Formula & System & Method & Remark & Result \\
\hline
OH-terminated α-cristobalite SiO2(101) with 4.9 single Si-OH groups per nm² & band of the symmetric N-C stretch of CH3 bonded to N (3 modes per cell) at the reacting site after the step La-O-H* + Hf(NMe2)4 → La-O-Hf(NMe2)3* + HNMe2 (earlier: LaCp3 binds at O-H and loses Cp as CpH, then H2O replaces the grafted group's Cp with OH, releasing CpH (twice)), 1.6 nm² supercell & r2SCAN+rVV10 & other bonds also changed, which the equation doesn't show; the product may have lower forms & mean bond length ⟨r⟩ of the stretching bonds 1.452 Å; bond-parallel Cartesian force constant k∥ between the two bonded atoms 20.2 eV/Å²; contribution of the assigned motion to the band 75 % \\
β-Si3N4(0001) with surface densities of 6.0 nm⁻² for NH2 and 6.0 nm⁻² for NH & band of the antisymmetric N-H stretch of NH2 bonded to Si (one mode per cell) at the reacting site after the step N-H* + HfCl4 → N-HfCl3* + HCl, 1.5 nm² supercell & DFT-PBEsol & the product may have lower forms & mean bond length ⟨r⟩ of the stretching bonds 1.019 Å \\